* SrCu3Sn4O12 [Im-3]: r²SCAN, at 300 K with vibrations volume at 300 K with vibrations by r2SCAN 11.50 Å³ per atom
* ScTi3N4 [Cmmm]: r²SCAN, at 300 K with vibrations volume at 300 K with vibrations by r2SCAN 9.99 Å³ per atom
* ZrMoN [P4/nmm]: r²SCAN, at 300 K with vibrations volume at 300 K with vibrations by r2SCAN 13.56 Å³ per atom
* AlHf3N2 [P63/mmc]: r²SCAN, at 300 K with vibrations volume at 300 K with vibrations by r2SCAN 14.37 Å³ per atom
* Zr2TiC3 [P-3m1]: r²SCAN, at 300 K with vibrations volume at 300 K with vibrations by r2SCAN 12.22 Å³ per atom
* ZrTa2C3 [P-3m1]: r²SCAN, at 300 K with vibrations volume at 300 K with vibrations by r2SCAN 11.78 Å³ per atom
* NaCaYCdF8 [I-4m2]: r²SCAN, at 300 K with vibrations volume at 300 K with vibrations by r2SCAN 13.44 Å³ per atom